| formula | space group | case | method | remark | result |
|---|---|---|---|---|---|
| HgBi2 | P-3m1 | (10-10) surface, 7.8 Å film | hybrid DFT (HSE06) | doubtful | DOS within ~0.2 eV of E$_F$ 0.418 states/eV per atom |
| Ba$_3$FeSb$_2$O$_6$ | #164 | (10$\bar{1}$0) facet, 15.0 Å thick layer | hybrid DFT (HSE06) | not the ground state; doubtful: the cells may be in different spin or electronic states, so their differences needn't come from the stated change | DOS within ~0.2 eV of E$_F$ 0.138 states/eV per atom; spin polarization near the Fermi level 8.22 % |
| CoPt | R3m | (11-20) surface, 4.0 Å film | BEEF-vdW | - | DOS within ~0.2 eV of E$_F$ 1.332 states/eV per atom; spin polarization near the Fermi level -63.95 %; maximum atom-resolved spin moment 2.066 μB |
| Y$_2$CuSe | #63 | (100) facet, 3.9 Å thick layer | DFT-PBEsol | - | DOS within ~0.2 eV of E$_F$ 1.072 states/eV per atom |
| Ni$_2$AuIn$_2$ | #127 | (100) facet, 13.7 Å thick layer | AM05 | - | DOS within ~0.2 eV of E$_F$ 0.570 states/eV per atom |
| LaRu2Si2N | I4/mmm | (100) surface, 6.1 Å film | r²SCAN+SOC | - | DOS within ~0.2 eV of E$_F$ 0.431 states/eV per atom |
| TaMo$_2$Si$_6$ | #12 | (001) facet, 9.0 Å thick layer | BEEF-vdW | - | DOS within ~0.2 eV of E$_F$ 0.535 states/eV per atom |
| Ba$_3$Pd$_7$In$_2$ | - | (100) surface slab, roughly 14 angstroms thick, using the ordered phase's crystallographic axes, outermost indium atoms replaced by gallium | hybrid DFT (HSE06) | doubtful: a label or description may not fit the structure that was computed | DOS within ~0.2 eV of E$_F$ 0.379 states/eV per atom |
| CaIrGa$_4$ | #51 | (001) facet, 6.9 Å thick layer | optB88-vdW | - | DOS within ~0.2 eV of E$_F$ 0.789 states/eV per atom |
| InSn3Se4 | P4/mmm | (110) surface, 8.9 Å film | HSE03 | - | DOS within ~0.2 eV of E$_F$ 0.169 states/eV per atom |
| NbW | #38 | (110) facet, 8.3 Å thick layer | HSE12s | - | DOS within ~0.2 eV of E$_F$ 0.750 states/eV per atom |
| TaAl$_6$ | #139 | (001) facet, 14.3 Å thick layer | MS-B86bl | - | DOS within ~0.2 eV of E$_F$ 0.577 states/eV per atom |